DFT results

Formula & System & Method & Remark & Result \\
\hline
cleavage of SiHCl3* into SiCl3* + H* on a CoSi2(111) slab terminated by Si and pre-covered by 3.6 CO per nm² & supercell area of 1.12 nm² & harmonic transition-state theory on optB88-vdW//rev-vdW-DF2 & the same calculation in rev-vdW-DF2 missed its lab check on clean surfaces' barriers; may be too fast, as any rise to the separated fragments isn't counted & log10 of the rate constant of the forward reaction in s⁻¹ at 200 °C 2.8; log10 of the rate constant of the forward reaction in s⁻¹ at 300 °C 4.5; log10 of the rate constant of the forward reaction in s⁻¹ at 400 °C 5.7; decadic logarithm of the reactive sticking coefficient at 300 °C in the absence of blocking by the layer -6.4 \\
reaction Rh(chd)* + O* → Rh(cyclo[CH2CHCHCHCHCH])* + OH* on Rh(100) & chd: 1,3-cyclohexadiene & harmonic transition-state theory on r2SCAN+rVV10//rev-vdW-DF2 & the same calculation in rev-vdW-DF2 missed its lab check on barriers; a lower path, on which other bonds change too, may exist & log10 k_fwd (s⁻¹ per site, unit coverages) at 200 °C 2.2; log10 k_fwd (s⁻¹ per site, unit coverages) at 300 °C 4.1; log10 k_fwd (s⁻¹ per site, unit coverages) at 400 °C 5.3 \\
reaction Ti(N(CH3)2)3(Cp)* → Ti(N(CH3)2)3* + (Cp)* on Si-terminated C49-TiSi2(021) (axes a < c < b) & - & harmonic transition-state theory on rev-vdW-DF2 & this method missed its lab check on barriers; only an estimate, as no saddle converged & log10 of the rate constant of the forward reaction in s⁻¹ at 200 °C 4.9; log10 of the rate constant of the forward reaction in s⁻¹ at 300 °C 6.3; log10 of the rate constant of the forward reaction in s⁻¹ at 400 °C 7.3; log10 of the backward rate constant in site⁻¹ s⁻¹ at 300 °C and unit coverages 0.3; log10 of the reactive uptake coefficient per gas-surface collision at T = 300 °C -4.4 \\
CuI dissociation (CuI* → Cu* + I*) on Al-terminated θ-CuAl2(001) carrying 21.9 preadsorbed Cu per square nanometre & supercell area of 1.46 nm² & harmonic transition-state theory on RPBE//rev-vdW-DF2 & the surface itself rearranges; the layer rearranges into a lower form than its reference; an adsorbed state may be short-lived; it may split as it lands; the layer has a lower arrangement that the search missed; the barrier may be far too high, as the path may not begin at the reactant's lowest pose; counts from the reactant's rearranged layer; the top may be too high, as its layer is in a higher form than the reactant's; the layer is metastable & log10 of the rate constant of the forward reaction in s⁻¹ at 200 °C 2.5; log10 of the rate constant of the forward reaction in s⁻¹ at 300 °C 4.4; log10 of the rate constant of the forward reaction in s⁻¹ at 400 °C 5.7 \\
reaction Al(C2H5)(dmap)* → Al(dmap)* + C2H5* on Al-terminated NiAl(100) & dmap: 1-dimethylamino-2-propoxide & harmonic transition-state theory on RPBE//rev-vdW-DF2 & the barrier may be far too high, as the path may not begin at the reactant's lowest pose; no saddle, as the path falls straight to the products & log10 of the rate constant of the forward reaction in s⁻¹ at 200 °C 9.3; log10 of the rate constant of the forward reaction in s⁻¹ at 300 °C 9.8; log10 of the rate constant of the forward reaction in s⁻¹ at 400 °C 10.2; log10 of the backward rate constant in site⁻¹ s⁻¹ at 300 °C and unit coverages 4.8 \\
the reaction SiH2I2* → SiH2I* + I* on Ru/Si-terminated CsCl-type RuSi(110) precovered with 12.3 O per nm² & 0.97 nm² cell & harmonic transition-state theory on RPBE//rev-vdW-DF2 & the surface itself rearranges; the layer rearranges into a lower form than its reference; it may split as it lands; the layer has a lower arrangement that the search missed; counts from the reactant's rearranged layer; the search may have missed a lower arrangement of the layer; may include a further rebuilding of the surface; the reactant is unbound in this method, so this means little & log10 of the rate constant of the forward reaction in s⁻¹ at 200 °C -8.2; log10 of the rate constant of the forward reaction in s⁻¹ at 300 °C -4.5; log10 of the rate constant of the forward reaction in s⁻¹ at 400 °C -1.9 \\
fragmentation Ta(HI)(NH)I4(a) → Ta(NH)I4(a) + HI(a) on (10-11)-oriented ε-TaN with nitrogen termination & - & harmonic transition-state theory on optB88-vdW//rev-vdW-DF2 & the same calculation in rev-vdW-DF2 missed its lab check on barriers; further bonds break past the saddle & log10 of the rate constant of the forward reaction in s⁻¹ at 200 °C 12.2; log10 of the rate constant of the forward reaction in s⁻¹ at 300 °C 12.2; log10 of the rate constant of the forward reaction in s⁻¹ at 400 °C 12.2 \\
ring-opening reaction of cyclo[CCCHCHCH]* to adsorbed CCHCHCHC over Pt(111) & - & harmonic transition-state theory on rev-vdW-DF2 & this method missed its lab check on barriers & log10 of the rate constant of the forward reaction in s⁻¹ at 200 °C 8.9; log10 of the rate constant of the forward reaction in s⁻¹ at 300 °C 9.6; log10 of the rate constant of the forward reaction in s⁻¹ at 400 °C 10.2; log10 kb(300 °C) in s⁻¹, backward reaction -2.3 \\
AlHCl(ads) → AlCl(ads) + H(ads) on Al-terminated D023-ZrAl3(110) & - & harmonic transition-state theory on rev-vdW-DF2 & this method missed its lab check on barriers & log10 of the rate constant of the forward reaction in s⁻¹ at 200 °C 11.0; log10 of the rate constant of the forward reaction in s⁻¹ at 300 °C 11.4; log10 of the rate constant of the forward reaction in s⁻¹ at 400 °C 11.8; log10 of the backward rate constant in site⁻¹ s⁻¹ at 300 °C and unit coverages 11.9 \\
the reaction Si2H6* → SiH3SiH2* + H* on Si-terminated MnP-type RhSi(011) (axes b < a < c) precovered with 12.6 Si per nm² & 1.58 nm² cell & harmonic transition-state theory on r2SCAN+rVV10//rev-vdW-DF2 & the same calculation in rev-vdW-DF2 missed its lab check on clean surfaces' barriers; the search may have missed a lower arrangement of the layer & log10 of the rate constant of the forward reaction in s⁻¹ at 200 °C 9.2; log10 of the rate constant of the forward reaction in s⁻¹ at 300 °C 9.6; log10 of the rate constant of the forward reaction in s⁻¹ at 400 °C 9.9; log10 of the backward rate constant in site⁻¹ s⁻¹ at 300 °C and unit coverages 1.7; log10 of the reactive uptake coefficient per gas-surface collision at T = 300 °C -2.0 \\
breakup of surface-bound H2 into 2 adsorbed H on Ni2Al3(10-11) terminated by Al & - & harmonic transition-state theory on rev-vdW-DF2 & this method missed its lab check on barriers & log10 of the rate constant of the forward reaction in s⁻¹ at 200 °C 8.2; log10 of the rate constant of the forward reaction in s⁻¹ at 300 °C 8.4; log10 of the rate constant of the forward reaction in s⁻¹ at 400 °C 8.6; log10 of the backward rate constant in site⁻¹ s⁻¹ at 300 °C and unit coverages 4.2; log10 of the reactive uptake coefficient per gas-surface collision at T = 300 °C -3.0 \\
Cl transfer to the surface (SiH3Cl* → SiH3* + Cl*) on the Si-terminated NbSi2(10-12) slab with a preadsorbed I layer of 5.2 atoms nm⁻² & supercell area of 1.53 nm² & harmonic transition-state theory on optB88-vdW//rev-vdW-DF2 & the same calculation in rev-vdW-DF2 missed its lab check on clean surfaces' barriers; the saddle has no imaginary mode on a rigid slab; the surface itself rearranges; the layer rearranges into a higher form than its reference, and a lower one may exist & log10 of the rate constant of the forward reaction in s⁻¹ at 200 °C 6.2; log10 of the rate constant of the forward reaction in s⁻¹ at 300 °C 7.0; log10 of the rate constant of the forward reaction in s⁻¹ at 400 °C 7.6; decadic logarithm of the reactive sticking coefficient at 300 °C in the absence of blocking by the layer -3.7 \\
reaction of adsorbed HfBr4 with adsorbed SiH3 to adsorbed HfBr3 and adsorbed SiH3Br on Si-terminated HfSi(210) (axes b < c < a) & - & harmonic transition-state theory on r2SCAN+rVV10//rev-vdW-DF2 & the same calculation in rev-vdW-DF2 missed its lab check on barriers; close to its periodic image, so may depend on the cell's size; a lower minimum lies just before the saddle & log10 k_fwd (s⁻¹ per site, unit coverages) at 200 °C -2.3; log10 k_fwd (s⁻¹ per site, unit coverages) at 300 °C 0.4; log10 k_fwd (s⁻¹ per site, unit coverages) at 400 °C 2.3 \\
the reaction H2* → 2 H* on Si-terminated IrSi(011) (axes b < a < c) precovered with 15.3 Si per nm² & 1.57 nm² cell & harmonic transition-state theory on r2SCAN+rVV10//rev-vdW-DF2 & the same calculation in rev-vdW-DF2 missed its lab check on clean surfaces' barriers; a stray imaginary mode, so a lower structure may lie near; the layer is metastable & log10 of the rate constant of the forward reaction in s⁻¹ at 200 °C 3.6; log10 of the rate constant of the forward reaction in s⁻¹ at 300 °C 4.6; log10 of the rate constant of the forward reaction in s⁻¹ at 400 °C 5.2 \\
reaction Ru(dmpd)2* → Ru(dmpd)* + dmpd* on Ru(10-15) precovered with 1.2 dmpd per nm² & 1.69 nm² cell, dmpd: 2,4-dimethylpentadienyl & harmonic transition-state theory on RPBE//rev-vdW-DF2 & an adsorbed state may be short-lived; a lower path may have been missed; the saddle is mainly another motion than the bond's breaking; may be too fast, as any rise to the separated fragments isn't counted; DFT didn't follow the whole path; the reactant is unbound in this method, so this means little & log10 of the rate constant of the forward reaction in s⁻¹ at 200 °C 11.2; log10 of the rate constant of the forward reaction in s⁻¹ at 300 °C 11.6; log10 of the rate constant of the forward reaction in s⁻¹ at 400 °C 12.0 \\
cyclo[CCCH2CH2CHCHCH2CH2]_ad + O_ad → cyclo[CCCH2CH2CCHCH2CH2]_ad + OH_ad on the (100) surface of Ir & - & harmonic transition-state theory on r2SCAN+rVV10//rev-vdW-DF2 & the same calculation in rev-vdW-DF2 missed its lab check on barriers & log10 k_fwd (s⁻¹ per site, unit coverages) at 200 °C 2.2; log10 k_fwd (s⁻¹ per site, unit coverages) at 300 °C 4.1; log10 k_fwd (s⁻¹ per site, unit coverages) at 400 °C 5.4; log10 of the backward rate constant in site⁻¹ s⁻¹ at 300 °C and unit coverages -1.3 \\
reaction Hf(MeCp)2(NH3)* → Hf(MeCp)2* + NH3* on Hf/N-terminated HfN(100) & - & harmonic transition-state theory on r2SCAN+rVV10//rev-vdW-DF2 & the same calculation in rev-vdW-DF2 missed its lab check on barriers; no saddle, as the path falls straight to the products & log10 of the rate constant of the forward reaction in s⁻¹ at 200 °C 11.0; log10 of the rate constant of the forward reaction in s⁻¹ at 300 °C 11.3; log10 of the rate constant of the forward reaction in s⁻¹ at 400 °C 11.6; log10 of the backward rate constant in site⁻¹ s⁻¹ at 300 °C and unit coverages 1.1 \\
the reaction CH2CO* → CHCO* + H* on Cu(111) & - & harmonic transition-state theory on RPBE//rev-vdW-DF2 & the reactant is unbound in this method, so this means little & log10 of the rate constant of the forward reaction in s⁻¹ at 200 °C 2.8; log10 of the rate constant of the forward reaction in s⁻¹ at 300 °C 4.5; log10 of the rate constant of the forward reaction in s⁻¹ at 400 °C 5.7 \\
Cl transfer to the surface (MoCl4* → MoCl3* + Cl*) on the Si-terminated Mo3Si(110) slab with a preadsorbed I layer of 5.9 atoms nm⁻² & supercell area of 1.35 nm² & harmonic transition-state theory on rev-vdW-DF2 & this method missed its lab check on clean surfaces' barriers; may be too fast, as any rise to the separated fragments isn't counted & log10 of the rate constant of the forward reaction in s⁻¹ at 200 °C 2.0; log10 of the rate constant of the forward reaction in s⁻¹ at 300 °C 3.6; log10 of the rate constant of the forward reaction in s⁻¹ at 400 °C 4.7; decadic logarithm of the reactive sticking coefficient at 300 °C in the absence of blocking by the layer -10.4 \\
SiICH3(a) → CH3(a) + SiI(a), Ti5Si3(0001), Si/Ti termination & - & harmonic transition-state theory on r2SCAN+rVV10//rev-vdW-DF2 & the same calculation in rev-vdW-DF2 missed its lab check on barriers; run without spin, with rev-vdW-DF2's change with spin added; the program warned about an electronic state; the saddle has no imaginary mode on a rigid slab & log10 of the rate constant of the forward reaction in s⁻¹ at 200 °C 0.0; log10 of the rate constant of the forward reaction in s⁻¹ at 300 °C 2.4; log10 of the rate constant of the forward reaction in s⁻¹ at 400 °C 4.1; log10 of the backward rate constant in site⁻¹ s⁻¹ at 300 °C and unit coverages -0.1 \\
reaction Zr(MeCp)(CH3)* → Zr(CH3)* + (MeCp)* on Si-terminated ZrSi2(021) (axes c < a < b) & - & harmonic transition-state theory on RPBE//rev-vdW-DF2 & no saddle was found on the path & log10 of the rate constant of the forward reaction in s⁻¹ at 200 °C -2.0; log10 of the rate constant of the forward reaction in s⁻¹ at 300 °C 1.1; log10 of the rate constant of the forward reaction in s⁻¹ at 400 °C 3.3; log10 of the backward rate constant in site⁻¹ s⁻¹ at 300 °C and unit coverages 8.4 \\
the reaction Al(CH3CH(CH2)CH3)(Cp)* → Al(CH3CH(CH2)CH3)* + (Cp)* on Al/Ru-terminated RuAl(110) & - & harmonic transition-state theory on RPBE//rev-vdW-DF2 & an adsorbate's ring lies on the surface, and has nearly left its metal & log10 of the rate constant of the forward reaction in s⁻¹ at 200 °C 12.3; log10 of the rate constant of the forward reaction in s⁻¹ at 300 °C 12.5; log10 of the rate constant of the forward reaction in s⁻¹ at 400 °C 12.6 \\
cleavage of CH3C(CH)NC(CH2)NC(CH2)CH2* into CH3C(C)NC(CH2)NC(CH2)CH2* and H* on Al/Cu-terminated η2-CuAl(001) (setting with b shortest and a longest) & - & harmonic transition-state theory on r2SCAN+rVV10//rev-vdW-DF2 & the same calculation in rev-vdW-DF2 missed its lab check on barriers & log10 of the rate constant of the forward reaction in s⁻¹ at 200 °C -1.1; log10 of the rate constant of the forward reaction in s⁻¹ at 300 °C 1.4; log10 of the rate constant of the forward reaction in s⁻¹ at 400 °C 3.1; log10 of the backward rate constant in site⁻¹ s⁻¹ at 300 °C and unit coverages 4.5 \\
reaction Pt(CH3)3(Cp)* → Pt(CH2)(CH3)2(Cp)* + H* on Si-terminated PtSi(011) (axes b < a < c) precovered with 5.7 Cl per nm² & supercell area of 1.58 nm² & harmonic transition-state theory on rev-vdW-DF2 & this method missed its lab check on clean surfaces' barriers; the surface itself rearranges; the layer rearranges into a higher form than its reference, and a lower one may exist; may be too fast, as any rise to the separated fragments isn't counted & log10 of the rate constant of the forward reaction in s⁻¹ at 200 °C -16.7; log10 of the rate constant of the forward reaction in s⁻¹ at 300 °C -11.8; log10 of the rate constant of the forward reaction in s⁻¹ at 400 °C -8.4; decadic logarithm of the reactive sticking coefficient at 300 °C in the absence of blocking by the layer -26.2 \\
decomposition of adsorbed Mo(CO)5 to adsorbed Mo(CO)4 and CO over the Mo/N-terminated (001) surface of β-Mo2N & - & harmonic transition-state theory on rev-vdW-DF2 & this method missed its lab check on barriers; only an estimate, as no saddle converged & log10 of the rate constant of the forward reaction in s⁻¹ at 200 °C 11.7; log10 of the rate constant of the forward reaction in s⁻¹ at 300 °C 11.8; log10 of the rate constant of the forward reaction in s⁻¹ at 400 °C 11.8 \\
the reaction ScCp3* → Sc(cyclo[CCHCHCHCH])Cp2* + H* on Al/Sc-terminated Al3Sc(111) precovered with 6.9 H per nm² & 2.03 nm² cell & harmonic transition-state theory on optB88-vdW//rev-vdW-DF2 & the same calculation in rev-vdW-DF2 missed its lab check on clean surfaces' barriers; the surface itself rearranges; the search may have missed a lower arrangement of the layer; only an estimate, as no saddle converged; may be too fast, as any rise to the separated fragments isn't counted & log10 of the rate constant of the forward reaction in s⁻¹ at 200 °C 7.8; log10 of the rate constant of the forward reaction in s⁻¹ at 300 °C 8.6; log10 of the rate constant of the forward reaction in s⁻¹ at 400 °C 9.2 \\
reaction H2* + Cl* → HCl* + H* on Al-terminated Al3Ta(110) precovered with 8.6 Cl per nm² & supercell area of 1.4 nm² & harmonic transition-state theory on r2SCAN+rVV10//rev-vdW-DF2 & the same calculation in rev-vdW-DF2 missed its lab check on clean surfaces' barriers; the surface itself rearranges; an adsorbed state may be short-lived; the layer has a lower arrangement that the search missed; may include a further rebuilding of the surface & log10 k_fwd (s⁻¹ per site, unit coverages) at 200 °C -7.9; log10 k_fwd (s⁻¹ per site, unit coverages) at 300 °C -4.9; log10 k_fwd (s⁻¹ per site, unit coverages) at 400 °C -2.9 \\
reaction Si2Cl6* → 2 SiCl3* on Ni/Si-terminated NiSi(111) precovered with 1.9 dmap per nm² & 1.54 nm² cell, dmap: 1-dimethylamino-2-propoxide & harmonic transition-state theory on optB88-vdW//rev-vdW-DF2 & the same calculation in rev-vdW-DF2 missed its lab check on clean surfaces' barriers; the layer has a lower arrangement that the search missed; only an estimate, as no saddle converged; may be too fast, as any rise to the separated fragments isn't counted & log10 of the rate constant of the forward reaction in s⁻¹ at 200 °C 1.8; log10 of the rate constant of the forward reaction in s⁻¹ at 300 °C 3.9; log10 of the rate constant of the forward reaction in s⁻¹ at 400 °C 5.5; decadic logarithm of the reactive sticking coefficient at 300 °C in the absence of blocking by the layer -6.5 \\
SiH2Cl2(ads) → SiH2Cl(ads) + Cl(ads) on Si-terminated NiSi2(111) at an Cl precoverage of 8.7 nm⁻² & supercell area of 1.15 nm² & harmonic transition-state theory on r2SCAN+rVV10//rev-vdW-DF2 & the same calculation in rev-vdW-DF2 missed its lab check on clean surfaces' barriers; the surface itself rearranges; the barrier may be too high, as the path starts above the reactants' lowest state; the layer rearranges into a higher form than its reference, and a lower one may exist & log10 of the rate constant of the forward reaction in s⁻¹ at 200 °C -24.2; log10 of the rate constant of the forward reaction in s⁻¹ at 300 °C -18.0; log10 of the rate constant of the forward reaction in s⁻¹ at 400 °C -13.7 \\
reaction Mo(CH2CHCH2)Cp(CO)2* + O* → MoCp(CO)2* + CH2CH(CH2)O* on Mo(111) & - & harmonic transition-state theory on RPBE//rev-vdW-DF2 & a lower path, on which other bonds change too, may exist; the barrier may be far too high, as the path may not begin at the reactant's lowest pose; only an estimate, as no saddle converged & log10 k_fwd (s⁻¹ per site, unit coverages) at 200 °C 1.1; log10 k_fwd (s⁻¹ per site, unit coverages) at 300 °C 3.4; log10 k_fwd (s⁻¹ per site, unit coverages) at 400 °C 5.0; log10 of the backward rate constant in site⁻¹ s⁻¹ at 300 °C and unit coverages 7.6 \\
formation of CO* and O* from adsorbed CO2 on (010)-oriented ScSi with Sc/Si surface termination (Miller indices for c < a < b) & - & harmonic transition-state theory on rev-vdW-DF2 & this method missed its lab check on barriers; the saddle has no imaginary mode on a rigid slab & log10 of the rate constant of the forward reaction in s⁻¹ at 200 °C 4.4; log10 of the rate constant of the forward reaction in s⁻¹ at 300 °C 5.9; log10 of the rate constant of the forward reaction in s⁻¹ at 400 °C 7.0; log10 of the backward rate constant in site⁻¹ s⁻¹ at 300 °C and unit coverages 3.6; log10 of the reactive uptake coefficient per gas-surface collision at T = 300 °C 0.0 \\
the reaction Si2H6* → SiH3SiH2* + H* on Si-terminated TaSi2(10-12) precovered with 15.7 F per nm² & 1.53 nm² cell & harmonic transition-state theory on r2SCAN+rVV10//rev-vdW-DF2 & the same calculation in rev-vdW-DF2 missed its lab check on clean surfaces' barriers; the surface itself rearranges; the layer rearranges into a lower form than its reference; it may split as it lands; the layer has a lower arrangement that the search missed; counts from the reactant's rearranged layer; the search may have missed a lower arrangement of the layer; may include a further rebuilding of the surface & log10 of the rate constant of the forward reaction in s⁻¹ at 200 °C 4.6; log10 of the rate constant of the forward reaction in s⁻¹ at 300 °C 6.0; log10 of the rate constant of the forward reaction in s⁻¹ at 400 °C 7.0 \\